Calculated properties

Task: estimate the r²SCAN+rVV10 result for the polar Pca2₁ phase of ZrO2 with 6.25 cat.% Ga and compensating vacancies on 1.56% of O sites ((001) thin film, -2% epitaxial strain, one Zr30Ga2O63 SQS supercell, lowest unconstrained path found for ferroelectric switching of 32 f.u.) (remark: not checked against measurements; its saddle is one of uniform reversal).
Answer: switching barrier Eb 30.4 meV per formula unit

Task: estimate the DFT (LDA) result for wurtzite GaN with 25% Sr and 25% Zr on the cation sublattice (fully relaxed, one Ga24Sr12Zr12N48 SQS, lowest unconstrained polarization switching pathway found for 48 f.u.) (remark: not checked against measurements).
Answer: switching barrier Eb 26.9 meV per formula unit

Q: What does DFT (PBEsol) give for polar orthorhombic (Pca21) Hf0.5Zr0.5O2 with Mg on 6.25% of the cation sites and Nb on 12.5% of the cation sites (stress-free, one quasi-random Hf13Zr13Nb4Mg2O64 cell, uniform polarization reversal with oxygen crossing the cation planes, through Pbcm) (remark: not checked against measurements)?
A: The switching barrier Eb is 146.2 meV per formula unit, the energy of the switched state relative to the initial state, with the dopant sites unchanged is 4.3 meV per formula unit and the half of the polarisation reversal 2P_s along the c-axis is 68.8 μC/cm2.

Task: estimate the DFT (PBEsol) result for wurtzite ZnO with Na on 4.17% of the cation sites and Y on 4.17% of the cation sites (stress-free, one quasi-random Zn44Na2Y2O48 cell, lowest unconstrained path found for polarization reversal in 48 formula units) (remark: not checked against measurements).
Answer: switching barrier Eb 52.7 meV per formula unit

Q: What does DFT (PBEsol) give for wurtzite AlN with Ca on 8.33% of the cation sites and Hf on 8.33% of the cation sites ((0001) film at -3% biaxial strain, one quasi-random Al40Ca4Hf4N48 cell, lowest unconstrained path found for polarization reversal in 48 formula units) (remark: not checked against measurements)?
A: The switching barrier Eb is 86.1 meV per formula unit.

Task: estimate the HSE06 on r²SCAN+rVV10 geometries result for wz-ZnO with a cation-site Co concentration of 8.33% (fully relaxed, one Zn44Co4O48 SQS, lowest unconstrained polarization switching pathway found for 48 f.u.) (remark: not checked against measurements; a structure has almost no gap, so the k-mesh may be too coarse).
Answer: switching barrier Eb 55.0 meV per formula unit

Task: estimate the DFT (LDA) result for polar orthorhombic ZrO2 (Pca2₁) with N on 3.12% of anion sites, charge-compensated by vacancies on 1.56% of O sites ((001) film strained 0% biaxially, Zr32O61N2 model cell, O migrating across the cation planes during uniform switching via Pbcm) (remark: not checked against measurements).
Answer: switching barrier Eb 151.4 meV per formula unit, energy of the switched state relative to the initial state, with the dopant sites unchanged 17.4 meV per formula unit and half of the polarisation reversal 2P_s along the c-axis 66.6 μC/cm2